Computed values

melt-quenched amorphous InGaZnO4 (quench rate 3 K/ps), In atom (bonded to 6 O; 2.83 Å from the defect) at interstitial H (charge +1; as a hydroxyl; nearest metals Ga at 2.3 Å, Ga at 2.6 Å, In at 2.8 Å, In at 3.1 Å and In at 3.1 Å) by r2SCAN (remark: such values missed their lab check, which had only other elements; a learned potential made the glass) -> ¹¹⁵In NMR quadrupolar coupling parameter C_Q -273 MHz, EFG asymmetry parameter η 0.42